Relaxed structures from a DFT study of Mg on B's site next to interstitial H in BN (F-43m)

They can include metastable forms, forms that only their symmetry keeps from distorting, and reference structures, such as a clean host or a free molecule. Many lattices were held, and may come from another functional. Learned potentials proposed many of the starting structures, and made any amorphous part.

A supercell with the defect (107 B, 1 H, 1 Mg and 108 N atoms, charge -2), relaxed in r2SCAN:
217
Lattice="0 10.8294 0 -10.8294 0 0 0 0 10.8294" pbc="T T T"
B -5.412 1.807 0
B -7.204 3.624 0.008
B -9.021 5.416 0.001
B -3.622 7.204 0.003
B 0 7.22 -0.001
B -5.413 9.021 -0.001
B -1.837 8.996 0.036
B -3.611 10.828 0.001
Mg -0.012 10.804 0.025
B -8.99 1.838 0.051
N -6.306 0.905 0.911
N -2.725 0.898 0.909
N -8.069 2.747 0.927
N -4.515 2.713 0.905
N -0.898 2.713 0.898
N -9.922 4.525 0.914
N -6.306 4.523 0.906
N -2.711 4.515 0.902
N -8.116 6.316 0.906
N -4.52 6.308 0.904
N -0.906 6.314 0.905
N -9.93 8.113 0.903
N -6.313 8.117 0.904
N -2.748 8.081 0.909
N -8.114 9.929 0.9
N -4.517 9.921 0.908
N -9.774 1.051 1.087
N -1.066 9.764 1.065
B -8.998 0.04 1.839
B -5.413 0 1.808
B -10.79 1.83 1.836
B -7.2 1.816 1.82
B -3.609 1.801 1.803
B -9.013 3.625 1.818
B -5.41 3.613 1.807
B -1.799 3.605 1.797
B -10.828 5.416 1.807
B -7.217 5.418 1.807
B -3.611 5.411 1.804
B -9.028 7.222 1.803
B -5.417 7.217 1.806
B -1.815 7.205 1.813
B -7.222 9.029 1.8
B -3.624 9.014 1.814
B -0.04 8.995 1.834
B -1.837 10.793 1.833
N -4.516 0.903 2.715
N -0.903 0.899 2.715
N -6.305 2.715 2.719
N -2.707 2.707 2.706
N -8.114 4.523 2.718
N -4.512 4.513 2.709
N -0.904 4.516 2.711
N -9.926 6.316 2.713
N -6.317 6.318 2.71
N -2.715 6.309 2.713
N -8.122 8.122 2.707
N -4.521 8.115 2.714
N -0.91 8.082 2.747
N -9.93 9.926 2.716
N -6.313 9.925 2.712
N -2.748 9.92 2.748
N -8.077 0.907 2.752
N -9.921 2.75 2.75
B -7.204 0.005 3.624
B 0 0 3.609
B -9.014 1.815 3.624
B -5.411 1.808 3.613
B -1.802 1.803 3.608
B -10.825 3.624 3.625
B -7.216 3.614 3.615
B -3.609 3.61 3.607
B -9.024 5.418 3.614
B -5.415 5.415 3.61
B -1.807 5.412 3.611
B -7.221 7.221 3.608
B -3.613 7.217 3.612
B -0.006 7.206 3.623
B -9.028 9.026 3.607
B -5.417 9.023 3.612
B -1.815 9.016 3.624
B -3.622 10.826 3.625
N -9.923 0.904 4.514
N -6.306 0.904 4.52
N -2.713 0.904 4.514
N -8.115 2.715 4.521
N -4.515 2.711 4.508
N -0.906 2.713 4.514
N -9.926 4.523 4.52
N -6.316 4.515 4.514
N -2.713 4.515 4.507
N -8.12 6.317 4.512
N -4.516 6.317 4.512
N -0.906 6.312 4.517
N -9.926 8.116 4.513
N -6.317 8.119 4.511
N -2.715 8.116 4.52
N -8.116 9.923 4.513
N -4.52 9.925 4.521
N -0.906 9.924 4.515
B -5.413 0.001 5.415
B -1.805 0.006 5.418
B -7.215 1.805 5.417
B -3.612 1.812 5.411
B -0.002 1.807 5.419
B -9.03 3.611 5.422
B -5.416 3.612 5.414
B -1.81 3.615 5.413
B -7.221 5.414 5.415
B -3.612 5.416 5.413
B -0.005 5.415 5.414
B -9.024 7.215 5.411
B -5.415 7.219 5.414
B -1.807 7.219 5.417
B -10.828 9.022 5.413
B -7.217 9.022 5.411
B -3.611 9.025 5.418
B -9.021 10.828 5.413
N -8.109 0.901 6.306
N -4.522 0.904 6.305
N -0.906 0.907 6.31
N -9.93 2.711 6.312
N -6.317 2.71 6.316
N -2.729 2.718 6.295
N -8.122 4.512 6.317
N -4.519 4.518 6.311
N -0.909 4.533 6.296
N -9.926 6.309 6.306
N -6.316 6.315 6.314
N -2.713 6.322 6.314
N -8.114 8.111 6.306
N -4.512 8.12 6.316
N -0.904 8.118 6.313
N -9.922 9.915 6.304
N -6.306 9.923 6.306
N -2.711 9.927 6.314
B -10.825 0.005 7.211
B -3.62 0.011 7.206
B -9.032 1.799 7.211
B -5.416 1.807 7.215
B -1.8 1.841 7.224
B -7.224 3.606 7.223
B -3.613 3.617 7.212
B -0.036 3.602 7.227
B -9.03 5.407 7.218
B -5.416 5.415 7.217
B -1.81 5.416 7.214
B -10.825 7.204 7.205
B -7.216 7.214 7.215
B -3.609 7.222 7.219
B -9.013 9.011 7.204
B -5.41 9.022 7.216
B -1.799 9.032 7.224
B -7.204 10.821 7.205
N -0.965 2.782 8.047
N -9.89 0.866 8.053
N -6.309 0.902 8.113
N -2.753 0.91 8.08
N -8.123 2.706 8.123
N -4.523 2.716 8.113
N -9.93 4.517 8.118
N -6.317 4.513 8.119
N -2.729 4.534 8.111
N -8.115 6.307 8.114
N -4.515 6.321 8.118
N -0.906 6.316 8.116
N -9.921 8.079 8.079
N -6.305 8.11 8.114
N -2.707 8.123 8.121
N -8.069 9.902 8.082
N -4.515 9.924 8.116
N -0.898 9.931 8.116
B -5.412 -0.001 9.022
B -1.843 0.043 9.002
B -7.212 1.801 9.028
B -3.619 1.816 9.013
B -9.032 3.618 9.03
B -5.416 3.614 9.022
B -1.8 3.605 8.988
B -7.215 5.412 9.024
B -3.612 5.418 9.017
B -0.002 5.41 9.022
B -9.014 7.205 9.014
B -5.411 7.216 9.021
B -1.802 7.221 9.026
B -10.79 8.993 8.999
B -7.2 9.009 9.013
B -3.609 9.026 9.028
B -8.99 10.778 8.991
B -10.632 1.566 9.263
N -1.116 1.025 9.804
N -9.774 9.742 9.778
H -9.956 0.901 9.928
N -8.069 0.9 9.929
N -4.517 0.904 9.925
N -6.309 2.716 9.927
N -2.753 2.749 9.919
N -8.109 4.523 9.928
N -4.522 4.524 9.925
N -0.906 4.519 9.922
N -9.923 6.315 9.925
N -6.306 6.309 9.925
N -2.713 6.315 9.925
N -8.077 8.077 9.922
N -4.516 8.114 9.926
N -0.903 8.114 9.93
N -6.306 9.918 9.924
N -2.725 9.92 9.931
N -9.89 2.776 9.963
B -7.21 0.001 10.828
B -1.843 1.827 10.786
B -10.825 3.619 10.824
B -3.62 3.623 10.818
B -5.413 5.414 10.828
B -1.805 5.411 10.823
B -7.204 7.205 10.824
B -8.998 8.99 10.789
